DFT results

compound, space group, system, functional, result
orthorhombic Y2Mo3O12, Pbcn, Sb_{Mo}, "the study of a defect (r2SCAN, against HSE06's band edges, with one trapped carrier's self-interaction removed)", "energy of formation of the defect with the Fermi energy at the gap centre, in the growth limit that favours it 2.59 eV"
Nd11Ir4Tl9, Cmmm, -, r2SCAN, formation energy -0.6 eV/atom